{"formula": "Ni2In3 on Si(111)", "xc": "r²SCAN with HSE06 band edges", "remark": "this method failed its lab check", "electron barrier [eV]": 0.56, "hole barrier [eV]": 0.55}
{"formula": "1T'-MoTe2(001)/Mg2Sn(111) interface", "xc": "r²SCAN+rVV10 with HSE06 band edges", "remark": "this method failed a lab check: a barrier's change between two metals on one substrate", "electron barrier [eV]": 0.31, "hole barrier [eV]": -0.26}
{"formula": "ZnSnP2(110) grown on CuInS2(110)", "xc": "r²SCAN+rVV10 with HSE06 band edges", "remark": "not checked against measurements", "valence offset (film less substrate) [eV]": 0.23, "conduction offset (film less substrate) [eV]": 0.76}
{"formula": "monolayer GaS on Ni(100)", "xc": "r²SCAN+rVV10 with HSE06 band edges", "remark": "this method failed a lab check: a barrier's change between two contacts, against spectra", "electron barrier [eV]": 0.857, "hole barrier [eV]": 2.417}
{"formula": "InAlP (68.75% In)/InP heterojunction grown on InP(110)", "xc": "HSE06 with spin–orbit coupling", "electron barrier from the first layer into the second [eV]": -0.276, "hole barrier from the first layer into the second [eV]": -0.052, "computed first layer's gap [eV]": 1.712, "computed second layer's gap [eV]": 1.384}
{"formula": "Te3SeO8(001) grown on CaNb2O4(011)", "xc": "r²SCAN+rVV10 with HSE06 band edges", "valence offset (film less substrate) [eV]": -2.46, "conduction offset (film less substrate) [eV]": -0.64}
{"formula": "N_Si substitutional impurity at the CoSi2(001)∥Si(001) interface, half-monolayer Co structure", "case": "incorporated dose: 1.69x10^14 at/cm2", "xc": "r2SCAN", "remark": "another sort of site lies lower; a lone dopant may differ; an idealized interface; this method failed its lab check", "electron barrier [eV]": 0.43, "hole barrier [eV]": 0.35}
{"formula": "Tb(10-11) on MgB4(100)", "xc": "r²SCAN+rVV10", "shortest distance across [Å]": 2.48}
{"formula": "Na(110) on SrO-ended SrTiO3(001) (cubic perovskite structure)", "xc": "r²SCAN+rVV10", "spacing [Å]": 2.52}
{"formula": "Cr3Si contact to Si(111), with Pd segregated at the interface", "xc": "r2SCAN", "interface energy [J/m²]": 1.15}
{"formula": "Cu(111) on VB(101) (CrB type)", "xc": "r²SCAN+rVV10", "work of separation [J/m²]": 3.68, "work of adhesion (at most twice the metal's surface energy) [J/m²]": 3.68, "contact angle [degrees]": 11, "spacing [Å]": 1.54}
{"formula": "crystalline NbOs on amorphous ZrO2", "xc": "r2SCAN", "remark": "a learned potential made the glass; this method failed its lab check", "effective work function [eV]": 3.935}